Simulation summary

r2SCAN meta-GGA gives Chevrel-phase Mo6S8Sr(10-11) surface (top layer half a plane of Sr, then S) a γ_surf of 0.6 J m⁻².
HSE06 hybrid DFT predicts that diffusion of interstitial Zn in O2Si (P3_221, #154) (α-quartz, net charge 0) has an energy barrier for migration along [0 0 1] of 0.09 eV.